Calculated properties

According to r²SCAN+rVV10 with HSE06 band edges, cubic InAs(100) with an orthorhombic MoO3(100) overlayer has a valence band offset ΔEv (positive if lower in InAs) of -2.69 eV and a conduction band offset ΔEc (positive if lower in InAs) of 0.223 eV. According to r²SCAN+rVV10 with HSE06 band edges, I4/mmm Pt2Si(112) on R-3c AlF3(10-14), fit 3 (remark: this method failed a lab check: a barrier's change between two metals on one substrate) has an n-type Schottky barrier height of 4.12 eV and a p-type Schottky barrier height of 6.63 eV. According to r2SCAN, Ti3C2 MXene (space group P63/mmc) has an E_f of -0.82 eV atom⁻¹. At the r²SCAN+rVV10 level, tetragonal Pd4Se(001) on top of cubic Si(100) (remark: this method failed a lab check: work of separation) shows a work of separation W_sep of 3.93 J/m^2. According to r²SCAN+rVV10 with HSE06 band edges, P63/mmc MoTe2(0001) on R-3 BaSnF6(11-20) has a valence band offset ΔEv (positive if lower in BaSnF6) of 5.81 eV and a conduction band offset ΔEc (positive if lower in BaSnF6) of -0.732 eV. At the r²SCAN+rVV10 level, PbFCl-type BaHCl(001) on top of TiO2(100) [P42/mnm] shows a work of separation W_sep of 0.670 J/m^2, a shortest interfacial contact distance of 2.68 Å and an interfacial dipole energy of -0.899 eV. At the r²SCAN+rVV10 level, cubic GaN(100) on top of stannite Cu2CdGeTe4(001) shows a work of separation W_sep of 1.61 J/m^2, a shortest interfacial contact distance of 1.86 Å and an interfacial dipole energy of 0.282 eV. At the r²SCAN with HSE06 band edges level, Al2O3 with a Ga3Pt metal gate (remark: a learned potential made the glass; doubtful) shows a p-type Schottky barrier height of 4.47 eV. According to r²SCAN+rVV10, Fm-3m SrF2(110) on Pm-3m BaSnO3(110), fit 2 has a work of separation W_sep of 1.13 J/m^2, a shortest interfacial contact distance of 2.11 Å and an interfacial dipole energy of -1.35 eV. At the r²SCAN with HSE06 band edges level, ZrO2 with a CoCr metal gate (remark: a learned potential made the glass; doubtful) shows a p-type Schottky barrier height of 3.71 eV. According to r²SCAN+rVV10 with HSE06 band edges, rhombohedral RbTmS2(10-14) contacted by bcc Ta(110) (remark: this method failed a lab check: a barrier's change between two metals on one substrate; 4f levels left out) has an n-type Schottky barrier height of 0.0779 eV and a p-type Schottky barrier height of 3.10 eV. According to r²SCAN+rVV10 with HSE06 band edges, cubic CsBr(110) with a zircon-type GdVO4(110) overlayer (remark: 4f levels left out) has a valence band offset ΔEv (positive if lower in CsBr) of -1.70 eV and a conduction band offset ΔEc (positive if lower in CsBr) of -2.81 eV.